* monoclinic hafnium(IV) oxide in P21/c, C in an interstitial position, μ_tot(q = 0) = 0 μB, μ_tot(q = -1) = 1 μB, q = -1 in a metastable atomic configuration: hybrid DFT (HSE06) (remark: one charge is never the lowest (negative U); such energies were too low in their lab check) vertical photoionization energy (electron release from charge -1) 3.22 eV
* low-density a-InGaZnO4 model with ρ = 5.24 g·cm⁻³, O atom (neighbours Zn at 1.92 Å (which has 4 O), Zn at 2.11 Å (5 O), In at 2.12 Å (6 O), In at 2.16 Å (6 O)), pristine structure from quench run 2, 1 eV line broadening, absolute energy scale set by the measured peak of ZnO: LAK with a full core hole on r2SCAN geometries (remark: not checked against measurements; a learned potential made the glass) peak cross-section of the O K-edge absorption (1st of 4 peaks) 1.10 Mb, peak cross-section of the O K-edge absorption (2nd of 4 peaks) 0.76 Mb, peak cross-section of the O K-edge absorption (3rd of 4 peaks) 0.58 Mb, peak cross-section of the O K-edge absorption (4th of 4 peaks) 0.36 Mb
* amorphous Si3N4 surface with 4.3 NH2 nm⁻² and 4.3 NH nm⁻², reaction N-H* + Hf(NMe2)4 → N-Hf(NMe2)3* + HNMe2 (Hf(NMe2)4 = tetrakis(dimethylamido)hafnium) at a full inhibitor layer of methanesulfonic acid (bound by MeSO3H + NH2* → CH3SO3* + NH3; 3.4 per nm²), less one molecule per cell,, 1.16 nm² supercell, gas pressure 10 Pa: transition-state theory on ωB97M-V//r2SCAN+rVV10 (remark: not checked against measurements; its edge-sharing tetrahedra may be unusually reactive; one patch of a glass that a learned potential made; the slab has a lower form; with estimated vibrations) Arrhenius activation energy of the reaction from the adsorbed state (250 °C) 1.29 eV, log10 of the rate constant of the reaction from the adsorbed state in s⁻¹ (250 °C) 0.7, log10 of the reverse rate constant in s⁻¹ (250 °C) 8.4, log10 of the reaction probability per collision (250 °C) -13.8
* elemental silicon, substitutional Tl impurity, charge 0, spin 1/2, about C3v symmetry, nucleus: Si with 4 Si at 2.33 to 2.36 Å, 2.33 Å from the atom with the most spin, mean of 3 alike: PBEsol on HSE06 geometries (remark: probably depends on the cell's size) net spin on the atom (in its Voronoi cell) 0.017 electrons
* vacant O site near the interface of the HfO2/SiO2 stack on the (001) face of Si, 2.6 Å into the amorphous SiO2 from interface 3, the second interface of SiO2 with HfO2, at a site bonded to 1 Hf + 1 Si: hybrid DFT (HSE06) (remark: one site in one model; this method missed its lab check; includes rebonding) mass-weighted displacement ΔQ between the charge states (+2/0) 22.3 amu^½ Å
* H atom transfer from adsorbed H2O to the Al-terminated RuAl(100) surface, leaving OH*: r2SCAN+rVV10//rev-vdW-DF2 (remark: not checked against measurements) reaction energy (each species adsorbed separately) -0.75 eV
* H atom transfer from adsorbed Ta(C2H5)(CH3)3Cl to the Al-terminated Al3Ta(110) surface, leaving Ta(C2H4)(CH3)3Cl*: r2SCAN+rVV10//rev-vdW-DF2 (remark: the same calculation in rev-vdW-DF2 missed its lab check; the barrier may be far too high, as the path may not begin at the reactant's lowest pose; further bonds break past the saddle) activation barrier from the adsorbed reactant 0.91 eV
* NH2 adsorbed on Al/Sc-terminated Al3Sc(111): rev-vdW-DF2 shortest bond from adsorbate N to surface Al 1.96 Å, shortest bond from adsorbate N to surface Sc 2.23 Å, N-H bond length within the adsorbate 1.03 Å
* quartz (silicon(IV) oxide) in P3221, complex formed by C replacing O and As replacing Si, charge 0, C1 symmetry, local vibrational mode: the highest of 2, mainly a stretch of O-C: DFT (r2SCAN) share of the mode's kinetic energy (on the defect's C) 0.49, share of the mode's kinetic energy (on an O 1.36 Å from the defect's C) 0.39, angle of the motion from the c axis (for the defect's C) 51 degrees
* bixbyite diindium trioxide, complex formed by the In vacancy and Zr replacing In, charge -2, on the In site with 6 O at 2.18 Å and the In site with 6 O at 2.13 to 2.23 Å, atom: O with 3 In at 2.04 to 2.13 Å, 2.5 Å from the defect: DFT (r2SCAN) Bader charge of O (ground state) -1.25 e, change in the Bader charge of O (from the perfect crystal) 0.04 e
* Au in Fm-3m, jump of one solute Si atom into a neighboring Au vacancy, 2.92 Å jump with fractional vector 0, 0.5, 0.5: PBEsol + a wind-force scattering model (remark: the same calculation in r2SCAN missed its lab check; another atom leaves its site on the way) electron-wind coefficient K, the wind's effective charge times the resistivity (negative if pushed along the electron flow) (current along the jump) -207 μΩ cm
* zinc-blende SiGe, Fe replacing Si, chemically ordered alloy, total spin moment of 4 μ_B in the 0 charge state and 5 μ_B in the -1 charge state: DD-r2SCAN (remark: the spin is unsure; such values missed their lab check) relaxation energy (charge 0, from the geometry of charge -1) 0.03 eV, Huang Rhys factor (charge 0, from the geometry of charge -1) 2.1, effective phonon energy (charge 0, along the 0/-1 configuration coordinate) 16 meV, relaxation energy (charge -1, from the geometry of charge 0) 0.04 eV, Huang Rhys factor (charge -1, from the geometry of charge 0) 2.5, effective phonon energy (charge -1, along the 0/-1 configuration coordinate) 18 meV
* gaseous ZrCl2I, name: dichloroiodozirconium: ωB97M-V//ωB97X-D3(BJ) change in the cation's energy on relaxing from the neutral's geometry -0.17 eV
* gas-phase dissociation EtCpH → EtCp + H, parent molecule: 1-ethylcyclopentadiene: PBE0-D3(BJ)//ωB97X-D3(BJ) (remark: not checked against measurements) bond dissociation energy at 0 K 3.27 eV
* AlN(10-10), with one OH on each top Al and one H on each top N, after adsorbing 4.3 HCl per nm², 0.93 nm² surface cell: r2SCAN+rVV10 (remark: a rebuilt layer, which a real surface needn't reach; the starting surface has a lower form) highest occupied level of the slab's upper half (relative to vacuum) -7.60 eV, lowest unoccupied level of the slab's upper half (relative to vacuum) -2.94 eV
* Ge dangling bond back-bonded to two Ge and one O near the SiO2/Ge(001) interface, 0.6 Å into the Ge from interface 1, total charge 0, reaction: Ge• + H2 → Ge-H + H: DFT (r2SCAN) (remark: one path at one site in one model; the released atom ends up bonded, not free; not checked against measurements) energy of the initial state relative to the neutral dangling bond alone and H2 in the gas 0.12 eV, energy of the transition state relative to the neutral dangling bond alone and H2 in the gas 0.94 eV, reaction energy from separated reactants to separated products 1.51 eV